Computed values

formula	symmetry	system	theory	remark	result
gas-phase protolysis WH2Cp2 + (CH3)3CNH2 → WH((CH3)3CNH)Cp2 + H2	-	-	ωB97M-V//ωB97X-D3(BJ)	this method missed its lab check on transition metals' reaction enthalpies	reaction enthalpy at 298 K 54.5 kJ/mol; Gibbs energy of reaction at 100 °C and 1 bar 78.7 kJ/mol; Gibbs energy of reaction at 200 °C and 1 bar 85.3 kJ/mol; Gibbs energy of reaction at 300 °C and 1 bar 91.5 kJ/mol; Gibbs energy of reaction at 400 °C and 1 bar 97.5 kJ/mol
hexagonal lanthanum sesquioxide	P-3m1, #164	Hf incorporated on the La sublattice paired with interstitial O (Hf_{La}–O_{i}), charge 0, spin 1/2, about Cs symmetry	DFT-HSE06	this charge is never the stable one	net spin on all the Hf atoms 0.00 electrons; net spin on all the La atoms -0.01 electrons; net spin on all the O atoms 1.01 electrons
α-aluminum(III) oxide	R-3c, #167	Zr incorporated on the Al sublattice (ZrAl), net spin 1 μB at charge 0 and 2 μB at charge -1	DFT-HSE06	such energies were too low in their lab check	vertical photoionization energy (electron release from charge -1) 1.88 eV; vertical emission energy if radiative (hole capture at charge -1) 6.24 eV
layered hexagonal (held flat) AlN with Zn on 16.7% of the cation sites and Ti on 16.7% of the cation sites	-	clamped to the wurtzite phase's (0001) plane at -1% biaxial strain, one quasi-random Al32Zn8Ti8N48 cell	HSE06 on r²SCAN+rVV10 geometries	not checked against measurements	highest filled level relative to the wurtzite film's (aligned at the anions) 0.59 eV; lowest empty level relative to the wurtzite film's (aligned at the anions) -0.19 eV